* 3C-SiC (F4̄3m), complex formed by an aluminum dopant on a silicon site and an aluminum dopant on a silicon site, in its lowest form at each charge: HSE06 hybrid DFT (remark: the pair may not be bound; not checked against measurements) (-1/-2) charge transition level above the VBM at -1.5% hydrostatic volume change 0.906 eV, (-1/-2) charge transition level above the VBM at +1.5% hydrostatic volume change 0.887 eV, charge transition level ε(-1/-2) relative to the VBM at -2% biaxial strain in the (001) plane, most favorable defect orientation 0.935 eV, charge transition level ε(-1/-2) relative to the VBM at +2% biaxial strain in the (001) plane, most favorable defect orientation 0.783 eV, Fermi level above EV at which the stable charge state changes between -1 and -2, for the lowest-energy defect orientation at -1% strain under uniaxial stress along [110] 0.904 eV, Fermi level above EV at which the stable charge state changes between -1 and -2, for the lowest-energy defect orientation at +1% strain under uniaxial stress along [110] 0.868 eV
* clean GaN(101̄0) with adsorbed ClF₃, coverage 1.01 per nm², reacted: split into Cl (on N) and 3 × F (on Ga), 3 Cl-F bonds opened: r²SCAN+rVV10 (remark: not checked against measurements) reactive adsorption energy relative to the gas-phase molecule (negative = exothermic) -8.50 eV
* gas-phase dissociative electron attachment e⁻ + Rh(EtCp) → Rh⁻ + EtCp: CCSD(T)//ωB97X-D3(BJ) (remark: not checked against measurements; an atom's spin-orbit lowering may be too small) 0 K thermochemical threshold energy 2.15 eV
* monoclinic HfO2 (P21/c), C on O's site next to Si on Hf's site, on the O site with 4 Hf neighbours at a mean 2.20 Å, net spin 0 μB at charge 0 and 1 μB at charge -1: DD-r²SCAN (remark: it has rearranged away from the named sites; one charge is never the lowest (negative U); a lower electronic state was found; one vibration describes it poorly; other motions may carry the capture; the carrier changes its orbital on the way; the host also self-traps holes; such barriers missed their lab check, and real ones can be far lower) Marcus activation energy for hole capture by the defect in charge state -1 0.14 eV
* C-type Sc₂O₃, migration of the potassium interstitial, path: the lowest for long-range travel, charge +1: r2SCAN meta-GGA (remark: a rival form or path lies close; not checked against measurements) lowest eigenvalue of the saddle-point elastic dipole tensor relative to the orientation-averaged ground state (positive for lattice expansion) -1.0 eV, intermediate principal value of the saddle-point elastic dipole tensor relative to the orientation-averaged ground state (positive = expansive) 6.7 eV, maximum eigenvalue of the elastic dipole difference P_saddle − ⟨Pgs⟩, with ⟨ ⟩ the average over orientations (positive = expansive) 13.2 eV
* amorphous oxide with a metal composition of In:Ga:Zn = 1:1:2, O atom (bonded to 2 In and 2 Zn; 3.69 Å from the defect) at interstitial H (charge -1; as H on metal; nearest metals Ga at 1.7 Å, Zn at 1.8 Å, Zn at 2.3 Å, Ga at 2.4 Å and Ga at 3.5 Å): LAK on r²SCAN geometries (remark: such values missed their lab check; a learned potential made the glass; usually not the lowest form at this charge) ¹⁷O quadrupole coupling C_Q (eQV_zz/h) 1.78 MHz
* CH₂CH₂I adsorbed on the Ru(0001) surface precovered with 2.0 × 10^14 CH₂CHCHCH₂/cm², 1.02 nm² cell: optB88-vdW//rev-vdW-DF2 (remark: the same calculation in rev-vdW-DF2 missed its lab check on clean surfaces; an adsorbed state may be short-lived) formation energy w.r.t. CH₄(g) + HI(g) + H₂(g) 0.65 eV
* reaction Rh(CH2CHCHCH2)(Cp)* → Rh(CH2CHCHCH2)* + (Cp)* on Rh(111) precovered with 12.7 H per nm², 1.57 nm² cell: harmonic transition-state theory on rev-vdW-DF2 (remark: this method missed its lab check on clean surfaces' barriers; may be too fast, as any rise to the separated fragments isn't counted) log10 γ (reaction probability per gas-phase collision with the surface, no blocking by the layer, 300 °C) 0.0